crystal, symmetry, case, functional, first-shell Ta bond distance (max.) [angstrom], (010) out-of-plane strain [%]
orthorhombic TaW6, No. 69, (010) in-plane biaxial strain of +1%, DFT-PBE, 2.848, -0.873